First-principles data

LAK on r²SCAN geometries gives an In atom (neighbours O at 2.10, 2.13, 2.13, 2.14 and 2.18 Å; nearest metal Zn at 2.96 Å; 5.89 Å from the defect) at an O vacancy holding one H (charge 0; as H on metal; the missing O was bonded to 2 In and 1 Ga; nearest metals Ga at 1.7 Å, In at 2.6 Å, Ga at 2.9 Å, Zn at 3.2 Å and Ga at 3.5 Å) in reduced-density amorphous InGaZnO₄ (ρ = 5.53 g cm⁻³) (remark: not checked against measurements; a learned potential made the glass; it may ionize in a larger cell; the isotropic part lacks core polarization; this form is never the stable one in HSE06) an a_iso(¹¹⁵In) of 202 MHz, a weakest principal hyperfine coupling to the indium-115 nucleus of 201 MHz, a principal ¹¹⁵In hyperfine coupling constant of intermediate magnitude of 202 MHz and a ¹¹⁵In HFCC (largest-magnitude principal component) of 204 MHz.

LAK + Boltzmann transport with a constant mean free path gives half-Heusler MgPtSb (r2SCAN structure) (remark: not checked against measurements) a transverse ordinary magnetoresistance Δρ/ρ0 (three-axis mean, B × mean free path = 100 T·nm) of 0.79 %, a transverse ordinary magnetoresistance Δρ/ρ0 (three-axis mean, B × mean free path = 1000 T·nm) of 20 %, an orbital LMR at B × MFP = 100 T nm (mean of three axes) of 1.0 % and an orbital LMR at B × MFP = 1000 T nm (mean of three axes) of 19 %.

HSE06 gives interstitial Si in rutile MgF2 in P42/mnm (remark: a lower state may be missing; a charge may not be stable; the host's gap may be too narrow; this method missed its lab check) a (2-/3-) charge transition level above the VBM of 9.41 eV and a (2-/3-) charge transition level below the CBM of 0.06 eV.

r²SCAN on HSE06 geometries predicts that a nearest-neighbor P_Si–O_C pair in 4H-silicon carbide in P6₃mc (4H polytype, charge +2, spin 1/2, on the hexagonal site of C and the quasi-cubic site of Si, about Cs symmetry, nucleus: Si with 4 C at 1.86 to 1.91 Å, 2.9 Å from the atom with the most spin, mean of 2 alike) has a spin density integrated over the atom's Voronoi cell of 0.028 electrons.

scalar-relativistic CCSD(T) predicts that an isolated neutral Rb–Ta atom pair (lowest electronic state found, classical scattering by the repulsive part of the potential, by centre-of-mass energy) (remark: not checked against measurements; less sure, as one determinant describes the pair poorly) has a MTCS at 100 eV of 5.15 Å², a MTCS at 300 eV of 3.25 Å² and a MTCS at 1000 eV of 1.81 Å².

r²SCAN+rVV10//rev-vdW-DF2 gives cyclo[CCHCHCHCHCH] on the Si termination of tetragonal WSi₂(112) (remark: the same calculation in rev-vdW-DF2 missed its lab check) a reaction energy of formation from gaseous CH₄ and gaseous H₂ of 6.46 eV.

PBEsol predicts that a free-standing 1.25 nm diameter [100] nanowire of Pt in Fm-3m (32 atoms per repeat, 300 K, current along the wire, by projection on atomic spheres) has a ballistic conductance fraction at undercoordinated sites of 65.0 %.

r²SCAN-D4//ωB97X-D3(BJ) predicts that an intermediate in the gas-phase exchange of ligands between BCl₃ and AlI₃ to give BCl₂I and AlClI₂ (singlet, with both the old and the new bonds) (remark: not checked against measurements) has an enthalpy change from the free reactants at 298 K of -10.4 kJ/mol.

rev-vdW-DF2 predicts that SiCl₂F adsorbed on the (110) facet of Mo₃Si with Si as the terminating layer has a d_min(Si–Mo), adsorbate Si to surface Mo of 2.49 Å, a d_min(Cl–Mo), adsorbate Cl to surface Mo of 2.64 Å, a F–Si bond length in the adsorbate of 1.62 Å and a d_max(Si-Cl) within the adsorbate of 2.26 Å.

harmonic transition-state theory on RPBE//rev-vdW-DF2 gives the reaction CoH(PF3)4* + H* → Co(PF3)4* + H2* on Al/Co-terminated CoAl(110) (remark: only an estimate, as no saddle converged) a log10 of the site-normalized forward rate constant in s⁻¹ at unit coverages, 200 °C of 1.3, a log10 of the site-normalized forward rate constant in s⁻¹ at unit coverages, 300 °C of 3.3, a log10 of the site-normalized forward rate constant in s⁻¹ at unit coverages, 400 °C of 4.7 and a base-10 logarithm of the per-site reverse rate constant in s⁻¹ at 300 °C and unit coverages of 10.8.

DD-RSH-CAM predicts that Bi on Si's site in diamond cubic Si in Fd-3m (remark: a further charge may be stable; this method missed its lab check) has a maximum stable charge state, q_max of 1 e and a lowest stable charge state of 0.00 e.

HSE06 predicts that a nearest-neighbor Fᵢ–V_Ge pair in zincblende Si₀.₅Ge₀.₅ in F-43m (an ordered alloy, charge -2, spin 1/2, about Cs symmetry) has a total fluorine spin population of 0.03 electrons, a total germanium spin population of 0.62 electrons and a total silicon spin population of 0.35 electrons.

r²SCAN ΔSCF on r²SCAN+rVV10 geometries gives an Al atom (bonded to 2 C and Cl, and to 3 O of the surface) of intact adsorbed AlMe2Cl on bare alpha-Al₂O₃ (0001) (coverage 0.73 per nm²) (remark: its lab check passed, but had no case like this) an Al 2p3/2 binding energy shift relative to the substrate peak of 1.38 eV, an initial-state contribution to the Al 2p3/2 core-level shift relative to the substrate peak of 1.47 eV and a ΔBE_final(Al 2p3/2) vs. substrate peak of -0.09 eV.

ωB97M-V//ωB97X-D3(BJ) gives the gas-phase dissociative electron attachment e⁻ + LaCl2(NEtMe) → LaCl(NEtMe) + Cl⁻ (remark: not checked against measurements) a 0 K thermochemical limit for the reaction of 1.94 eV.

PBE0-D3(BJ) gives gaseous GaMe2(hfac) (hfac: hexafluoroacetylacetonato) a Ga-L bond length (L bound through C) of 1.941 Å, a Ga-L bond length (L bound through O) of 1.995 Å, an IAO charge on the central Ga of 1.02 e and a Bader partial charge on the Ga centre of 1.54 e.

CCSD(T)//ωB97X-D3(BJ) gives the removal of one fluorine atom from an isolated SiF₂(SH) molecule to leave SiF(SH) (remark: not checked against measurements) a ΔE_diss(0 K) of 4.62 eV.